Calculated properties

Formula; System; Theory; Remark; Result
amorphous In-Ga-Zn-O (In:Ga:Zn = 2:1:3); "O atom (neighbours Zn at 1.94 Å (which has 4 O), Zn at 1.97 Å (4 O), In at 2.08 Å (5 O), Zn at 2.47 Å (5 O); 3.86 Å from the defect) at an O vacancy (charge +2; the missing O was bonded to 1 In and 3 Zn; nearest metals Zn at 1.9 Å, Zn at 2.1 Å, In at 2.5 Å, Zn at 2.6 Å and Zn at 3.1 Å), smeared by 1 eV, energy axis anchored to the peak position measured for ZnO"; LAK with a full core hole on r²SCAN geometries; "such values missed their lab check; a learned potential made the glass"; "onset energy of the oxygen K-edge NEXAFS spectrum at the 0.25 Mb level 531.24 eV; O K-edge XAS intensity-weighted average energy (IWAE, 528–548 eV) 538.19 eV; O K-edge XAS peak position (1st of 3 peaks) 533.9 eV; O K-edge XAS peak position (peak 2 of 3) 536.7 eV; energy of the 3rd of 3 peaks in the O K-edge XAS spectrum 539.4 eV"
amorphous In-Ga-O with In:Ga = 2:1; "O atom (neighbours In at 2.09 Å (which has 6 O), In at 2.19 Å (6 O), In at 2.20 Å (6 O), In at 2.30 Å (5 O); 2.88 Å from the defect) at an O vacancy (charge +2; the missing O was bonded to 4 In; nearest metals In at 1.8 Å, In at 2.3 Å, In at 2.5 Å, In at 2.8 Å and Ga at 3.5 Å), smeared by 1 eV, energy axis anchored to the peak position measured for ZnO"; r²SCAN with a full core hole; "such values missed their lab check; a learned potential made the glass; includes a lasting rearrangement of the glass"; "onset energy of the oxygen K-edge NEXAFS spectrum at the 0.25 Mb level 531.56 eV; O K-edge XAS intensity-weighted average energy (IWAE, 528–548 eV) 538.41 eV; O K-edge XAS peak position (1st of 3 peaks) 533.7 eV; O K-edge XAS peak position (peak 2 of 3) 537.3 eV; energy of the 3rd of 3 peaks in the O K-edge XAS spectrum 546.7 eV"
amorphous In-Ga-Zn-O (In:Ga:Zn = 2:3:1); O atom (neighbours Ga at 1.83 Å (which has 4 O), Ga at 1.84 Å (4 O), Zn at 2.06 Å (4 O)), no defects, quench #1, broadening = 1 eV, energy calibrated to expt. ZnO peak; LAK with a full core hole on r²SCAN geometries; "such values missed their lab check; a learned potential made the glass"; "onset energy of the oxygen K-edge NEXAFS spectrum at the 0.25 Mb level 532.61 eV; O K-edge XAS intensity-weighted average energy (IWAE, 528–548 eV) 538.45 eV; O K-edge XAS peak position (1st of 2 peaks) 535.6 eV; O K-edge XAS peak position (peak 2 of 2) 537.7 eV"
amorphous In-Zn oxide (In:Zn = 2:1); O atom (neighbours In at 2.08 Å (which has 6 O), In at 2.12 Å (5 O), In at 2.14 Å (5 O)), defect-free, quenched sample 4, 1 eV broadening, energy scale calibrated to ZnO's measured peak; r²SCAN with half a core hole; "such values missed their lab check; a learned potential made the glass"; "onset energy of the oxygen K-edge NEXAFS spectrum at the 0.25 Mb level 531.00 eV; O K-edge XAS intensity-weighted average energy (IWAE, 528–548 eV) 538.31 eV; O K-edge XAS peak position (1st of 4 peaks) 533.0 eV; O K-edge XAS peak position (peak 2 of 4) 539.5 eV; energy of the 3rd of 4 peaks in the O K-edge XAS spectrum 542.1 eV; O K-edge XAS peak position (4th of 4 peaks) 547.0 eV"
amorphous In-Ga-Zn-O (In:Ga:Zn = 2:1:1); O atom (neighbours In at 2.04 Å (which has 4 O), In at 2.16 Å (5 O), In at 2.17 Å (6 O)), no defects, quench #7, broadening = 1 eV, energy calibrated to expt. ZnO peak; r²SCAN with a full core hole; "such values missed their lab check; a learned potential made the glass"; "onset energy of the oxygen K-edge NEXAFS spectrum at the 0.25 Mb level 530.88 eV; O K-edge XAS intensity-weighted average energy (IWAE, 528–548 eV) 538.16 eV; O K-edge XAS peak position (1st of 4 peaks) 533.7 eV; O K-edge XAS peak position (peak 2 of 4) 536.5 eV; energy of the 3rd of 4 peaks in the O K-edge XAS spectrum 539.5 eV; O K-edge XAS peak position (4th of 4 peaks) 544.8 eV"
amorphous Ga-Zn-O with Ga:Zn = 1:1; O atom (neighbours Ga at 1.77 Å (which has 4 O), Zn at 1.93 Å (4 O), Zn at 2.06 Å (4 O)), no defects, quench #2, broadening = 1 eV, energy calibrated to expt. ZnO peak; r²SCAN with a full core hole; "such values missed their lab check; a learned potential made the glass"; "onset energy of the oxygen K-edge NEXAFS spectrum at the 0.25 Mb level 531.81 eV; O K-edge XAS intensity-weighted average energy (IWAE, 528–548 eV) 538.75 eV; O K-edge XAS peak position (1st of 5 peaks) 534.0 eV; O K-edge XAS peak position (peak 2 of 5) 535.6 eV; energy of the 3rd of 5 peaks in the O K-edge XAS spectrum 536.9 eV; O K-edge XAS peak position (4th of 5 peaks) 539.1 eV"
amorphous Ga-Zn-O with Ga:Zn = 5:1; O atom (neighbours Ga at 1.80 Å (which has 4 O), Ga at 1.87 Å (4 O), Ga at 2.17 Å (5 O)), no defects, quench #5, broadening = 1 eV, energy calibrated to expt. ZnO peak; r²SCAN with half a core hole; "such values missed their lab check; a learned potential made the glass"; "onset energy of the oxygen K-edge NEXAFS spectrum at the 0.25 Mb level 532.57 eV; O K-edge XAS intensity-weighted average energy (IWAE, 528–548 eV) 539.28 eV; O K-edge XAS peak position (1st of 4 peaks) 534.6 eV; O K-edge XAS peak position (peak 2 of 4) 536.9 eV; energy of the 3rd of 4 peaks in the O K-edge XAS spectrum 538.7 eV; O K-edge XAS peak position (4th of 4 peaks) 545.4 eV"
low-density a-InGaZnO₄ (ρ = 5.24 g/cm³); O atom (neighbours Ga at 1.82 Å (which has 4 O), Zn at 1.98 Å (5 O), In at 2.08 Å (5 O)), no defects, quench #7, broadening = 1 eV, energy calibrated to expt. ZnO peak; r²SCAN with half a core hole; "such values missed their lab check; a learned potential made the glass"; "onset energy of the oxygen K-edge NEXAFS spectrum at the 0.25 Mb level 531.43 eV; O K-edge XAS intensity-weighted average energy (IWAE, 528–548 eV) 539.05 eV; O K-edge XAS peak position (1st of 3 peaks) 535.1 eV; O K-edge XAS peak position (peak 2 of 3) 537.9 eV; energy of the 3rd of 3 peaks in the O K-edge XAS spectrum 542.4 eV"
amorphous In-Ga-O with In:Ga = 1:1; O atom (neighbours In at 2.02 Å (which has 5 O), In at 2.08 Å (6 O), In at 2.09 Å (5 O)), no defects, quench #6, broadening = 1 eV, energy calibrated to expt. ZnO peak; LAK with a full core hole on r²SCAN geometries; "such values missed their lab check; a learned potential made the glass"; "onset energy of the oxygen K-edge NEXAFS spectrum at the 0.25 Mb level 531.53 eV; O K-edge XAS intensity-weighted average energy (IWAE, 528–548 eV) 538.28 eV; O K-edge XAS peak position (1st of 3 peaks) 533.2 eV; O K-edge XAS peak position (peak 2 of 3) 535.5 eV; energy of the 3rd of 3 peaks in the O K-edge XAS spectrum 537.9 eV"
amorphous Ga-Zn-O with Ga:Zn = 1:2; O atom (neighbours Ga at 1.84 Å (which has 4 O), Ga at 1.84 Å (4 O), Ga at 1.96 Å (5 O)), no defects, quench #4, broadening = 1 eV, energy calibrated to expt. ZnO peak; LAK with a full core hole on r²SCAN geometries; "such values missed their lab check; a learned potential made the glass"; "onset energy of the oxygen K-edge NEXAFS spectrum at the 0.25 Mb level 532.49 eV; O K-edge XAS intensity-weighted average energy (IWAE, 528–548 eV) 539.07 eV; O K-edge XAS peak position (1st of 4 peaks) 534.1 eV; O K-edge XAS peak position (peak 2 of 4) 537.0 eV; energy of the 3rd of 4 peaks in the O K-edge XAS spectrum 540.4 eV; O K-edge XAS peak position (4th of 4 peaks) 543.0 eV"
amorphous In-Zn-O with In:Zn = 1:5; O atom (neighbours Zn at 1.93 Å (which has 4 O), Zn at 1.99 Å (4 O), Zn at 2.04 Å (4 O), Zn at 2.07 Å (5 O)), no defects, quench #2, broadening = 1 eV, energy calibrated to expt. ZnO peak; r²SCAN with half a core hole; "such values missed their lab check; a learned potential made the glass"; "onset energy of the oxygen K-edge NEXAFS spectrum at the 0.25 Mb level 531.53 eV; O K-edge XAS intensity-weighted average energy (IWAE, 528–548 eV) 538.78 eV; O K-edge XAS peak position (1st of 5 peaks) 534.5 eV; O K-edge XAS peak position (peak 2 of 5) 536.2 eV; energy of the 3rd of 5 peaks in the O K-edge XAS spectrum 537.8 eV; O K-edge XAS peak position (4th of 5 peaks) 540.6 eV"
amorphous In-Ga-Zn oxide (In:Ga:Zn = 2:2:1); O atom (neighbours Ga at 1.87 Å (which has 4 O), Zn at 1.97 Å (4 O), Zn at 2.07 Å (5 O), In at 2.36 Å (6 O)), defect-free, quenched sample 7, 1 eV broadening, energy scale calibrated to ZnO's measured peak; LAK with a full core hole on r²SCAN geometries; "such values missed their lab check; a learned potential made the glass"; "onset energy of the oxygen K-edge NEXAFS spectrum at the 0.25 Mb level 532.55 eV; O K-edge XAS intensity-weighted average energy (IWAE, 528–548 eV) 538.21 eV; O K-edge XAS peak position (1st of 2 peaks) 535.5 eV; O K-edge XAS peak position (peak 2 of 2) 536.8 eV"
amorphous In-Ga-O with In:Ga = 1:2; O atom (neighbours Ga at 1.86 Å (which has 4 O), Ga at 1.95 Å (5 O), In at 2.13 Å (6 O)), no defects, quench #3, broadening = 1 eV, energy calibrated to expt. ZnO peak; r²SCAN with half a core hole; "such values missed their lab check; a learned potential made the glass"; "onset energy of the oxygen K-edge NEXAFS spectrum at the 0.25 Mb level 531.95 eV; O K-edge XAS intensity-weighted average energy (IWAE, 528–548 eV) 539.33 eV; O K-edge XAS peak position (1st of 4 peaks) 534.1 eV; O K-edge XAS peak position (peak 2 of 4) 536.4 eV; energy of the 3rd of 4 peaks in the O K-edge XAS spectrum 541.3 eV; O K-edge XAS peak position (4th of 4 peaks) 546.1 eV"
amorphous In-Ga-Zn-O (In:Ga:Zn = 1:1:2); O atom (neighbours Zn at 1.89 Å (which has 4 O), In at 2.12 Å (6 O), In at 2.13 Å (6 O)), no defects, quench #8, broadening = 1 eV, energy calibrated to expt. ZnO peak; r²SCAN with half a core hole; "such values missed their lab check; a learned potential made the glass"; "onset energy of the oxygen K-edge NEXAFS spectrum at the 0.25 Mb level 530.83 eV; O K-edge XAS intensity-weighted average energy (IWAE, 528–548 eV) 538.67 eV; O K-edge XAS peak position (1st of 4 peaks) 532.6 eV; O K-edge XAS peak position (peak 2 of 4) 537.7 eV; energy of the 3rd of 4 peaks in the O K-edge XAS spectrum 539.8 eV; O K-edge XAS peak position (4th of 4 peaks) 544.0 eV"
amorphous Ga-Zn-O with Ga:Zn = 1:5; "O atom (of a hydroxyl; neighbours Ga at 1.93 Å (which has 4 O), Zn at 2.13 Å (4 O), Zn at 2.19 Å (4 O); H at 0.993 Å; 0.99 Å from the defect) at interstitial H (charge +1; as a hydroxyl; nearest metals Zn at 2.4 Å, Ga at 2.5 Å, Zn at 2.6 Å, Ga at 2.6 Å and Zn at 2.8 Å), smeared by 1 eV, energy axis anchored to the peak position measured for ZnO"; r²SCAN with a full core hole; "such values missed their lab check; a learned potential made the glass"; "onset energy of the oxygen K-edge NEXAFS spectrum at the 0.25 Mb level 534.23 eV; O K-edge XAS intensity-weighted average energy (IWAE, 528–548 eV) 539.32 eV; O K-edge XAS peak position (1st of 2 peaks) 538.8 eV; O K-edge XAS peak position (peak 2 of 2) 546.7 eV"
amorphous In-Zn-O with In:Zn = 5:1; O atom (neighbours In at 2.06 Å (which has 6 O), In at 2.07 Å (6 O), In at 2.20 Å (6 O)), no defects, quench #3, broadening = 1 eV, energy calibrated to expt. ZnO peak; r²SCAN with a full core hole; "such values missed their lab check; a learned potential made the glass"; "onset energy of the oxygen K-edge NEXAFS spectrum at the 0.25 Mb level 531.41 eV; O K-edge XAS intensity-weighted average energy (IWAE, 528–548 eV) 538.27 eV; O K-edge XAS peak position (1st of 2 peaks) 533.1 eV; O K-edge XAS peak position (peak 2 of 2) 536.4 eV"
amorphous In-Ga-Zn-O (In:Ga:Zn = 4:1:1); O atom (neighbours In at 2.00 Å (which has 5 O), In at 2.12 Å (5 O), In at 2.15 Å (6 O)), no defects, quench #6, broadening = 1 eV, energy calibrated to expt. ZnO peak; r²SCAN with half a core hole; "such values missed their lab check; a learned potential made the glass"; "onset energy of the oxygen K-edge NEXAFS spectrum at the 0.25 Mb level 530.95 eV; O K-edge XAS intensity-weighted average energy (IWAE, 528–548 eV) 538.64 eV; O K-edge XAS peak position (1st of 4 peaks) 533.0 eV; O K-edge XAS peak position (peak 2 of 4) 535.5 eV; energy of the 3rd of 4 peaks in the O K-edge XAS spectrum 538.3 eV; O K-edge XAS peak position (4th of 4 peaks) 545.7 eV"
amorphous In-Ga-Zn-O (In:Ga:Zn = 1:4:1); O atom (of those within 4 Å) whose 1s level changes most at an O vacancy (charge 0); r²SCAN with a full core hole; "such values missed their lab check; a learned potential made the glass; some sites may ionize in a larger cell; some sites include a lasting rearrangement of the glass"; "⟨E_onset⟩ of the O K edge (mean of 32 sites, σ_abs = 0.25 Mb, broadening 1 eV, aligned to exp. ZnO peak) 532.13 eV; minimum O K-edge absorption onset over 32 sites (cross-section threshold 0.25 Mb, 1 eV broadening, calibrated to the measured ZnO peak) 531.32 eV; photon energy at which the O K-edge absorption cross-section rises to 0.25 Mb (highest of 32 sites, 1 eV broadening, calibrated on the experimental ZnO peak) 533.22 eV; site-to-site variation in the oxygen K-edge onset (1σ, 32 sites) 0.47 eV; mean O K-edge absorption onset over the 8 sites bonded to 3 Ga (cross-section threshold 0.25 Mb, 1 eV broadening, calibrated to the measured ZnO peak) 532.58 eV; average O K-edge XAS onset for the 8 atoms with 1 In and 2 Ga nearest neighbors (σ_abs = 0.25 Mb, 1 eV broadening, calibrated against the measured peak of ZnO) 532.09 eV"
amorphous In-Zn-O with In:Zn = 1:2; O atom (neighbours In at 2.07 Å (which has 5 O), In at 2.16 Å (5 O), In at 2.19 Å (6 O)), no defects, quench #6, broadening = 1 eV, energy calibrated to expt. ZnO peak; r²SCAN with a full core hole; "such values missed their lab check; a learned potential made the glass"; "onset energy of the oxygen K-edge NEXAFS spectrum at the 0.25 Mb level 530.99 eV; O K-edge XAS intensity-weighted average energy (IWAE, 528–548 eV) 538.35 eV; O K-edge XAS peak position (1st of 2 peaks) 532.4 eV; O K-edge XAS peak position (peak 2 of 2) 538.6 eV"
amorphous In-Ga-O with In:Ga = 3:1; "O atom (of a hydroxyl; neighbours In at 2.18 Å (which has 6 O), In at 2.20 Å (5 O), In at 2.33 Å (6 O); H at 0.971 Å; 0.97 Å from the defect) at interstitial H (charge +1; as a hydroxyl; nearest metals In at 2.7 Å, In at 2.7 Å, In at 2.8 Å, Ga at 3.1 Å and In at 3.5 Å), smeared by 1 eV, energy axis anchored to the peak position measured for ZnO"; r²SCAN with a full core hole; "such values missed their lab check; a learned potential made the glass"; "onset energy of the oxygen K-edge NEXAFS spectrum at the 0.25 Mb level 533.62 eV; O K-edge XAS intensity-weighted average energy (IWAE, 528–548 eV) 539.30 eV; O K-edge XAS peak position (1st of 2 peaks) 535.8 eV; O K-edge XAS peak position (peak 2 of 2) 539.0 eV"